{"formula": "tetragonal Mg3 S4 Zn1", "sg": "I4̄2m, tetragonal", "case": "temperature: 300", "xc": "HSE06", "lattice thermal conductivity (LTC) along the highest-LTC direction, HSE06-BTE, 300 K [W m⁻¹ K⁻¹]": 16.67, "Tr(κL)/3 of the isotope-pure crystal at 300 K from the phonon Boltzmann equation with HSE06 [W m⁻¹ K⁻¹]": 17.05, "relative contribution of four-phonon processes to the scattering of heat-carrying modes at 300 K, from the Boltzmann transport equation with HSE06 [%]": 8.8, "mean free path above which phonons carry half of the heat at 300 K (Boltzmann transport, HSE06) [nm]": 89.9, "phonon thermal conductivity along a at 300 K from the BTE with HSE06 force constants [W m⁻¹ K⁻¹]": 16.67, "lattice thermal conductivity along the b axis at 300 K from the Boltzmann transport equation with HSE06 [W m⁻¹ K⁻¹]": 16.67}
{"formula": "perovskite KTaO₃", "xc": "HSE06", "lattice thermal conductivity (LTC) along the highest-LTC direction, HSE06-BTE, 300 K [W m⁻¹ K⁻¹]": 6.39}
{"formula": "orthorhombic Se1 Si2", "sg": "Cmcm, orthorhombic", "case": "temperature: 300", "xc": "HSE06+D3", "lattice thermal conductivity (LTC) along the highest-LTC direction, HSE06-BTE, 300 K [W m⁻¹ K⁻¹]": 26.84, "Tr(κL)/3 of the isotope-pure crystal at 300 K from the phonon Boltzmann equation with HSE06 [W m⁻¹ K⁻¹]": 20.11, "relative contribution of four-phonon processes to the scattering of heat-carrying modes at 300 K, from the Boltzmann transport equation with HSE06 [%]": 14.6, "mean free path above which phonons carry half of the heat at 300 K (Boltzmann transport, HSE06) [nm]": 43.0, "phonon thermal conductivity along a at 300 K from the BTE with HSE06 force constants [W m⁻¹ K⁻¹]": 26.84, "lattice thermal conductivity along the b axis at 300 K from the Boltzmann transport equation with HSE06 [W m⁻¹ K⁻¹]": 2.34}
{"formula": "tetragonal Hg1 K2 Se4 Sn1", "sg": "I4̄2m, tetragonal", "xc": "HSE06", "lattice thermal conductivity (LTC) along the highest-LTC direction, HSE06-BTE, 300 K [W m⁻¹ K⁻¹]": 1.25, "ΔκL/κL from natural to isotopically pure composition (HSE06, 300 K) [%]": 1.1}
{"formula": "trigonal Ge1 Na2 O6 Te1", "sg": "P3̄1c, trigonal", "case": "temperature: 300", "xc": "HSE06", "lattice thermal conductivity (LTC) along the highest-LTC direction, HSE06-BTE, 300 K [W m⁻¹ K⁻¹]": 10.72, "Tr(κL)/3 of the isotope-pure crystal at 300 K from the phonon Boltzmann equation with HSE06 [W m⁻¹ K⁻¹]": 8.25, "relative contribution of four-phonon processes to the scattering of heat-carrying modes at 300 K, from the Boltzmann transport equation with HSE06 [%]": 6.7, "mean free path above which phonons carry half of the heat at 300 K (Boltzmann transport, HSE06) [nm]": 35.9, "phonon thermal conductivity along a at 300 K from the BTE with HSE06 force constants [W m⁻¹ K⁻¹]": 10.72, "lattice thermal conductivity along the b axis at 300 K from the Boltzmann transport equation with HSE06 [W m⁻¹ K⁻¹]": 10.72}
{"formula": "chalcopyrite AgAlS₂", "case": "temperature: 300", "xc": "HSE06+D3", "lattice thermal conductivity (LTC) along the highest-LTC direction, HSE06-BTE, 300 K [W m⁻¹ K⁻¹]": 1.42, "Tr(κL)/3 of the isotope-pure crystal at 300 K from the phonon Boltzmann equation with HSE06 [W m⁻¹ K⁻¹]": 1.36, "relative contribution of four-phonon processes to the scattering of heat-carrying modes at 300 K, from the Boltzmann transport equation with HSE06 [%]": 32.0, "mean free path above which phonons carry half of the heat at 300 K (Boltzmann transport, HSE06) [nm]": 6.9, "phonon thermal conductivity along a at 300 K from the BTE with HSE06 force constants [W m⁻¹ K⁻¹]": 1.42, "lattice thermal conductivity along the b axis at 300 K from the Boltzmann transport equation with HSE06 [W m⁻¹ K⁻¹]": 1.42}
{"formula": "orthorhombic Cd1 Cu2 Se2 Sn1 Te2", "sg": "Fmm2, orthorhombic", "case": "temperature: 300", "xc": "HSE06", "lattice thermal conductivity (LTC) along the highest-LTC direction, HSE06-BTE, 300 K [W m⁻¹ K⁻¹]": 4.18, "Tr(κL)/3 of the isotope-pure crystal at 300 K from the phonon Boltzmann equation with HSE06 [W m⁻¹ K⁻¹]": 3.95, "relative contribution of four-phonon processes to the scattering of heat-carrying modes at 300 K, from the Boltzmann transport equation with HSE06 [%]": 16.1, "mean free path above which phonons carry half of the heat at 300 K (Boltzmann transport, HSE06) [nm]": 141.4, "phonon thermal conductivity along a at 300 K from the BTE with HSE06 force constants [W m⁻¹ K⁻¹]": 4.18, "lattice thermal conductivity along the b axis at 300 K from the Boltzmann transport equation with HSE06 [W m⁻¹ K⁻¹]": 3.98}
{"formula": "B8 MgTe", "case": "temperature: 300", "xc": "HSE06", "lattice thermal conductivity (LTC) along the highest-LTC direction, HSE06-BTE, 300 K [W m⁻¹ K⁻¹]": 3.28, "Tr(κL)/3 of the isotope-pure crystal at 300 K from the phonon Boltzmann equation with HSE06 [W m⁻¹ K⁻¹]": 2.57, "relative contribution of four-phonon processes to the scattering of heat-carrying modes at 300 K, from the Boltzmann transport equation with HSE06 [%]": 8.6, "mean free path above which phonons carry half of the heat at 300 K (Boltzmann transport, HSE06) [nm]": 11.9, "phonon thermal conductivity along a at 300 K from the BTE with HSE06 force constants [W m⁻¹ K⁻¹]": 2.17, "lattice thermal conductivity along the b axis at 300 K from the Boltzmann transport equation with HSE06 [W m⁻¹ K⁻¹]": 2.17}
{"formula": "rhombohedral Al2 C3 N6", "sg": "R3̄c, rhombohedral", "xc": "HSE06", "lattice thermal conductivity (LTC) along the highest-LTC direction, HSE06-BTE, 300 K [W m⁻¹ K⁻¹]": 17.02}
{"formula": "trigonal Cd2 S1 Se1", "sg": "P3m1, trigonal", "xc": "HSE06", "lattice thermal conductivity (LTC) along the highest-LTC direction, HSE06-BTE, 300 K [W m⁻¹ K⁻¹]": 10.34}
{"formula": "monoclinic Ag2 Cd1 S1 Se3 Sn1", "sg": "Pc, monoclinic", "case": "temperature: 300", "xc": "HSE06", "lattice thermal conductivity (LTC) along the highest-LTC direction, HSE06-BTE, 300 K [W m⁻¹ K⁻¹]": 1.11, "Tr(κL)/3 of the isotope-pure crystal at 300 K from the phonon Boltzmann equation with HSE06 [W m⁻¹ K⁻¹]": 1.01, "relative contribution of four-phonon processes to the scattering of heat-carrying modes at 300 K, from the Boltzmann transport equation with HSE06 [%]": 28.4, "mean free path above which phonons carry half of the heat at 300 K (Boltzmann transport, HSE06) [nm]": 83.9, "phonon thermal conductivity along a at 300 K from the BTE with HSE06 force constants [W m⁻¹ K⁻¹]": 0.94, "lattice thermal conductivity along the b axis at 300 K from the Boltzmann transport equation with HSE06 [W m⁻¹ K⁻¹]": 0.96}
{"formula": "rhombohedral Cd1 In1 Sb1 Te1", "sg": "R3m, rhombohedral", "xc": "HSE06", "lattice thermal conductivity (LTC) along the highest-LTC direction, HSE06-BTE, 300 K [W m⁻¹ K⁻¹]": 6.72, "ΔκL/κL from natural to isotopically pure composition (HSE06, 300 K) [%]": 1.14}
{"formula": "orthorhombic O1 Pd1 Y3", "sg": "Pnma, orthorhombic", "case": "temperature: 300", "xc": "HSE06", "remark": "without scattering by electrons; metallic, and in good metals electrons carry most of the heat; the lattice part leaves out scattering by electrons, so may be too high", "lattice thermal conductivity (LTC) along the highest-LTC direction, HSE06-BTE, 300 K [W m⁻¹ K⁻¹]": 2.11, "Tr(κL)/3 of the isotope-pure crystal at 300 K from the phonon Boltzmann equation with HSE06 [W m⁻¹ K⁻¹]": 2.09, "phonon thermal conductivity along a at 300 K from the BTE with HSE06 force constants [W m⁻¹ K⁻¹]": 2.04, "lattice thermal conductivity along the b axis at 300 K from the Boltzmann transport equation with HSE06 [W m⁻¹ K⁻¹]": 2.11, "lattice part of the thermal conductivity parallel to c at 300 K (Boltzmann transport theory, HSE06 hybrid DFT) [W m⁻¹ K⁻¹]": 2.10}
{"formula": "orthorhombic Hg1 Mg4 S5", "sg": "Cmc2₁, orthorhombic", "case": "temperature: 300", "xc": "HSE06", "lattice thermal conductivity (LTC) along the highest-LTC direction, HSE06-BTE, 300 K [W m⁻¹ K⁻¹]": 6.01, "Tr(κL)/3 of the isotope-pure crystal at 300 K from the phonon Boltzmann equation with HSE06 [W m⁻¹ K⁻¹]": 4.39, "relative contribution of four-phonon processes to the scattering of heat-carrying modes at 300 K, from the Boltzmann transport equation with HSE06 [%]": 15.6, "mean free path above which phonons carry half of the heat at 300 K (Boltzmann transport, HSE06) [nm]": 17.6, "phonon thermal conductivity along a at 300 K from the BTE with HSE06 force constants [W m⁻¹ K⁻¹]": 2.80, "lattice thermal conductivity along the b axis at 300 K from the Boltzmann transport equation with HSE06 [W m⁻¹ K⁻¹]": 4.03}
{"formula": "Cu2BeGeTe4", "sg": "I-4", "xc": "HSE06", "lattice thermal conductivity (LTC) along the highest-LTC direction, HSE06-BTE, 300 K [W m⁻¹ K⁻¹]": 9.90}
{"formula": "monoclinic LuOF", "xc": "HSE06", "lattice thermal conductivity (LTC) along the highest-LTC direction, HSE06-BTE, 300 K [W m⁻¹ K⁻¹]": 8.82}
{"formula": "CdGeO3 ilmenite", "sg": "R-3", "xc": "HSE06", "lattice thermal conductivity (LTC) along the highest-LTC direction, HSE06-BTE, 300 K [W m⁻¹ K⁻¹]": 9.12}
{"formula": "tetragonal Mg1 P4 Si2 Zn1", "sg": "I4̄, tetragonal", "xc": "HSE06", "lattice thermal conductivity (LTC) along the highest-LTC direction, HSE06-BTE, 300 K [W m⁻¹ K⁻¹]": 19.57}
{"formula": "rhombohedral Ge1 Si3 Te4", "sg": "R3m, rhombohedral", "case": "temperature: 300", "xc": "HSE06", "lattice thermal conductivity (LTC) along the highest-LTC direction, HSE06-BTE, 300 K [W m⁻¹ K⁻¹]": 4.77, "Tr(κL)/3 of the isotope-pure crystal at 300 K from the phonon Boltzmann equation with HSE06 [W m⁻¹ K⁻¹]": 4.28, "relative contribution of four-phonon processes to the scattering of heat-carrying modes at 300 K, from the Boltzmann transport equation with HSE06 [%]": 10.9, "mean free path above which phonons carry half of the heat at 300 K (Boltzmann transport, HSE06) [nm]": 22.1, "phonon thermal conductivity along a at 300 K from the BTE with HSE06 force constants [W m⁻¹ K⁻¹]": 4.77, "lattice thermal conductivity along the b axis at 300 K from the Boltzmann transport equation with HSE06 [W m⁻¹ K⁻¹]": 4.77}
{"formula": "rhombohedral Al10 Cd1 O16", "sg": "R3m, rhombohedral", "xc": "HSE06", "lattice thermal conductivity (LTC) along the highest-LTC direction, HSE06-BTE, 300 K [W m⁻¹ K⁻¹]": 11.53, "ΔκL/κL from natural to isotopically pure composition (HSE06, 300 K) [%]": 0.92}
{"formula": "orthorhombic Al1 Cd1 Cu1 Te3", "sg": "C222, orthorhombic", "case": "temperature: 300", "xc": "HSE06", "lattice thermal conductivity (LTC) along the highest-LTC direction, HSE06-BTE, 300 K [W m⁻¹ K⁻¹]": 4.74, "Tr(κL)/3 of the isotope-pure crystal at 300 K from the phonon Boltzmann equation with HSE06 [W m⁻¹ K⁻¹]": 4.46, "relative contribution of four-phonon processes to the scattering of heat-carrying modes at 300 K, from the Boltzmann transport equation with HSE06 [%]": 16.0, "mean free path above which phonons carry half of the heat at 300 K (Boltzmann transport, HSE06) [nm]": 136.0, "phonon thermal conductivity along a at 300 K from the BTE with HSE06 force constants [W m⁻¹ K⁻¹]": 3.82, "lattice thermal conductivity along the b axis at 300 K from the Boltzmann transport equation with HSE06 [W m⁻¹ K⁻¹]": 4.74}
{"formula": "trigonal Mg1 O5 Zn4", "sg": "P3m1, trigonal", "xc": "HSE06", "lattice thermal conductivity (LTC) along the highest-LTC direction, HSE06-BTE, 300 K [W m⁻¹ K⁻¹]": 40.88}
{"formula": "monoclinic Ga4 O7 Sr1", "sg": "C2/c, monoclinic", "case": "temperature: 300", "xc": "HSE06", "lattice thermal conductivity (LTC) along the highest-LTC direction, HSE06-BTE, 300 K [W m⁻¹ K⁻¹]": 6.97, "Tr(κL)/3 of the isotope-pure crystal at 300 K from the phonon Boltzmann equation with HSE06 [W m⁻¹ K⁻¹]": 5.41, "relative contribution of four-phonon processes to the scattering of heat-carrying modes at 300 K, from the Boltzmann transport equation with HSE06 [%]": 12.2, "mean free path above which phonons carry half of the heat at 300 K (Boltzmann transport, HSE06) [nm]": 38.2, "phonon thermal conductivity along a at 300 K from the BTE with HSE06 force constants [W m⁻¹ K⁻¹]": 4.85, "lattice thermal conductivity along the b axis at 300 K from the Boltzmann transport equation with HSE06 [W m⁻¹ K⁻¹]": 4.38}
{"formula": "trigonal Cu1 La1 Te2", "sg": "P3m1, trigonal", "xc": "HSE06", "lattice thermal conductivity (LTC) along the highest-LTC direction, HSE06-BTE, 300 K [W m⁻¹ K⁻¹]": 2.41}